Relaxed structures from a DFT study of B on Al's site next to Ga on Al's site in AlN (P63mc)

They can include metastable forms, forms that only their symmetry keeps from distorting, and reference structures, such as a clean host or a free molecule. Many lattices were held, and may come from another functional. Learned potentials proposed many of the starting structures, and made any amorphous part.

A supercell with the defect (78 Al, 1 B, 1 Ga and 80 N atoms, charge +1, net moment 1 μB), relaxed in HSE06:
160
Lattice="-12.4285 0 0 6.2142 -5.3817 9.9579 -1.5536 13.4542 0" pbc="T T T"
Al -7.768 4.487 0.001
Al -12.487 7.157 0.027
Al -6.204 7.179 0.006
Al -3.053 7.155 0.034
Al -7.769 9.863 0.004
Al -1.553 9.876 0.006
Al -9.322 12.553 0.002
Al -6.216 12.55 0
N -1.554 4.213 1.807
N -10.868 -0.902 1.898
N -7.768 -0.908 1.902
N -4.662 -0.911 1.899
N -1.559 -0.899 1.899
N -9.315 1.791 1.898
N -6.214 1.792 1.899
N -3.118 1.772 1.893
N 0.006 1.765 1.894
N -10.877 4.444 1.882
N -7.766 4.49 1.901
N -4.657 4.486 1.9
N -9.325 7.187 1.894
N -6.165 7.169 1.91
N -10.887 9.841 1.898
N -4.65 9.846 1.898
N -7.765 9.856 1.904
N -1.557 9.895 1.905
N -2.894 7.119 2.01
N -0.263 7.139 1.989
Al -10.86 0.886 2.489
Al -7.766 0.892 2.49
Al -4.671 0.881 2.49
Al -1.558 0.891 2.49
Al -3.167 3.543 2.506
Al 0.055 3.534 2.506
Al -9.308 3.583 2.49
Al -6.22 3.588 2.489
Ga -10.932 6.263 2.52
Al -7.757 6.281 2.489
Al -4.606 6.26 2.514
Al -9.322 8.97 2.496
Al -6.208 8.964 2.496
Al -3.089 9.009 2.507
Al -0.027 9.01 2.505
Al -10.876 11.653 2.49
Al -7.767 11.653 2.494
Al -4.66 11.656 2.49
Al -1.554 11.685 2.494
B -1.568 6.764 2.676
N -1.555 6.361 4.15
N -9.324 -1.791 4.39
N -6.211 -1.793 4.393
N -3.107 -1.787 4.39
N 0 -1.778 4.393
N -7.767 0.898 4.392
N -4.659 0.904 4.39
N -1.555 0.909 4.391
N 1.553 0.907 4.39
N -9.321 3.593 4.391
N -6.215 3.591 4.39
N -3.112 3.601 4.386
N 0.006 3.601 4.386
N -7.767 6.281 4.39
N -4.656 6.28 4.397
N -9.323 8.97 4.391
N -6.211 8.971 4.391
N -3.107 8.991 4.392
N -0.004 8.988 4.391
N 1.548 6.28 4.453
Al -1.554 4.516 4.897
Al -7.767 -0.897 4.976
Al -4.66 -0.89 4.982
Al -1.556 -0.887 4.983
Al 1.554 -0.885 4.984
Al -9.32 1.797 4.981
Al -6.214 1.796 4.98
Al -3.108 1.796 4.989
Al -0.001 1.796 4.988
Al -7.768 4.486 4.987
Al -4.671 4.485 4.991
Al 1.564 4.478 5.004
Al -9.311 7.182 4.992
Al -6.216 7.179 4.98
Al -3.124 7.199 4.953
Al 0.007 7.201 4.965
Al -7.766 9.866 4.977
Al -4.667 9.879 4.985
Al -1.555 9.89 4.99
Al 1.558 9.873 4.982
N -1.553 4.518 6.812
N -3.094 7.173 6.847
N -6.212 -3.596 6.873
N -3.106 -3.586 6.88
N 0 -3.58 6.882
N 3.104 -3.596 6.876
N -7.769 -0.905 6.877
N -4.657 -0.887 6.885
N -1.554 -0.89 6.883
N 1.551 -0.885 6.886
N -6.216 1.794 6.882
N -3.109 1.799 6.89
N 0.003 1.799 6.889
N 3.109 1.795 6.883
N -7.768 4.481 6.892
N -4.667 4.483 6.885
N 1.56 4.479 6.896
N -9.32 7.175 6.886
N -6.211 7.173 6.878
N -0.018 7.172 6.855
Al -6.207 -1.802 7.448
Al -3.104 -1.79 7.469
Al -0.001 -1.786 7.473
Al 3.099 -1.8 7.453
Al -7.768 0.891 7.451
Al -4.669 0.905 7.486
Al -1.553 0.902 7.476
Al 1.562 0.907 7.487
Al -6.217 3.582 7.482
Al -3.1 3.601 7.45
Al -0.009 3.599 7.456
Al 3.112 3.58 7.488
Al -7.765 6.279 7.472
Al -4.657 6.279 7.461
Al -1.556 6.283 7.475
Al 1.551 6.28 7.462
Al -6.212 8.968 7.467
Al -3.105 8.971 7.463
Al -0.005 8.969 7.464
Al 3.108 8.969 7.468
N -6.204 -1.811 9.343
N 3.093 -1.81 9.348
N -4.655 -4.49 9.366
N -1.553 -4.492 9.363
N 1.549 -4.496 9.362
N 4.66 -4.488 9.367
N -3.104 -1.792 9.368
N 0.001 -1.791 9.373
N -4.691 0.908 9.409
N -1.55 0.903 9.379
N 1.584 0.908 9.41
N 4.658 0.866 9.353
N -6.223 3.569 9.396
N -3.102 3.592 9.354
N -0.006 3.59 9.361
N 3.116 3.567 9.401
N -7.767 6.279 9.37
N -4.658 6.273 9.364
N -1.556 6.273 9.366
N 1.552 6.274 9.364
Al -6.211 -3.599 9.947
Al 3.102 -3.6 9.947
Al -4.663 -0.907 9.944
Al 4.661 -0.928 9.876
Al -4.659 4.477 9.949
Al 1.552 4.478 9.95
Al -3.104 -3.59 9.953
Al -0.001 -3.591 9.954
Al 1.556 -0.902 9.955
Al -3.113 1.799 9.953
Al -6.21 7.173 9.954
Al 3.105 7.174 9.954
